Calculated properties

## Si–N bond cleavage by aqueous OH⁻ in the silicon nitride cluster model Si(NH2)2F-NHSiH3, no further explicit waters, etchant at 1 mol/L, associative path
ωB97M-V/SMD//B3LYP-D4 results
remark: this method missed its lab check; with so few waters the separated reactants lie too high, so the etchant seems too reactive
reactant complex (RC) electronic energy relative to infinitely separated reactants: -26.2 kJ/mol
TS1 electronic energy relative to the free reactants (Si-O bond forms): 0.0 kJ/mol
Eel(adduct intermediate) − Eel(separated reactants): -91.4 kJ/mol
ΔE(TS2, Si–N cleavage + H transfer) vs. separated reactants: -5.6 kJ/mol
relative electronic energy of the product complex (separated reactants set to zero): -90.9 kJ/mol

## the aqueous conversion of [Cu(C10H12N2O8)(H2O)]³⁻ (tetrahedral, singlet, ligand bound by 2 amine N and 1 carboxyl O) to [Cu(C10H12N2O8)]³⁻ (trigonal bipyramidal, singlet, ligand bound by 2 amine N and 3 carboxyl O), balanced by liquid water; ligand, in any protonation state: ethylenediaminetetraacetate
ωB97M-V/SMD//B3LYP-D4 with 12 explicit outer waters and a learned potential's vibrations results
remark: not checked against measurements; unsure by about 10 kJ/mol
standard Gibbs energy change at 25 °C: 23.0 kJ/mol

## gas-phase reaction [SnI2]2 → 2 SnI2
a collision-limit estimate on ωB97M-V//PBE0-D3(BJ) results
remark: not checked against measurements
upper-bound log10 k(p→∞) at 200 °C, with k in s⁻¹: 7.1
upper-bound log10 k(p→∞) at 300 °C, with k in s⁻¹: 9.3
upper-bound log10 k(p→∞) at 400 °C, with k in s⁻¹: 10.8

## Cl-covered Ge(001)-2×1, neutral B atom on Ge's site, 1.28 nm² cell
RPBE//r2SCAN+rVV10 results
remark: r2SCAN+rVV10 missed its lab check
segregation energy from the ninth to the top atomic layer, negative if favourable: -0.08 eV
ΔE_seg (L9 → L2), <0 favourable: -0.06 eV
E_seg, 9th → 3rd layer, between dimer rows (negative if favorable): 0.19 eV
E_seg(9→3), site below a dimer row, negative = favourable: -0.02 eV
energy of the atom in the fourth layer between the dimer rows relative to the ninth layer: 0.15 eV
E_seg(9→4), site below a dimer row, negative = favourable: -0.11 eV

## surface-fluorinated wurtzite ZnO(10-10), θ(F) = 11.9 nm⁻², reaction Zn(tfac)2* → Zn vacancy + Zn(tfac)2(g) (tfac = trifluoroacetylacetonate) at a top Zn atom (originally bonded to 4 F and 1 O), simulation cell with a 1.34 nm² cross-section parallel to the surface
ωB97M-V//r2SCAN+rVV10 results
remark: not checked against measurements; the surface is metastable, as it has a lower form
energy to desorb the etch product: 2.59 eV

## RP Ba2HfO4, single-domain (001) film, -2% epitaxial strain, I4/mmm phase, parent Ruddlesden-Popper axes a ≤ b, T = 0 K, fixed strain
DFT (LDA) results
remark: not checked against measurements
out-of-plane dielectric constant between fields of ±1 MV/cm: 21.7
induced OOP polarization at a bias field of 1 MV/cm: 1.83 μC/cm2
stored energy density U (E = 1 MV/cm, out of plane): 0.93 J/cm³

## H-passivated Si(100)-2×1 with each dimer atom bonded to one H, reaction SiH2I2 → SiH2I* + I* (opening one of the surface's Si-Si bonds), lateral cell area 1.18 nm², under 10 Pa of gas
transition-state theory on optB88-vdW//r2SCAN+rVV10 results
remark: r2SCAN+rVV10 missed its lab check on sticking probabilities; with estimated vibrations
common logarithm of the net per-site reaction rate in s⁻¹ at 150 °C, competition from other reactions ignored: -15.8
common logarithm of the net per-site reaction rate in s⁻¹ at 250 °C, competition from other reactions ignored: -12.8
common logarithm of the net per-site reaction rate in s⁻¹ at 350 °C, competition from other reactions ignored: -10.8
common logarithm of the net per-site reaction rate in s⁻¹ at 450 °C, competition from other reactions ignored: -10.0

## the gas-phase dissociative ionization e⁻ + GaBr2 → GaBr + Br⁺ + 2 e⁻
ωB97M-V//ωB97X-D3(BJ) results
remark: not checked against measurements
thermochemical threshold Eth(0 K): 13.14 eV